Compound & Case & Theory & Remark & Binding energy of one atom to the rest of the adsorbed cluster, relative to an isolated adatom (positive if bound) [eV] \\
\hline
Cu_3 supported on β-Si3N4 (10-10) with 4.5 NH2 per nm² and 4.5 NH per nm² & most favorable adsorption geometry found, cluster unreacted with the surface & r²SCAN+rVV10 & this method missed its lab check; may include a change of the surface itself; an atom lies within the surface & 1.17 \\
a 3-atom Mo cluster on monolayer MoS2 & lowest form found, unreacted with the surface & r²SCAN+rVV10 & this method missed its lab check; rests on an intact structure that is metastable against reacting with the surface; the flat form isn't level & 2.41 \\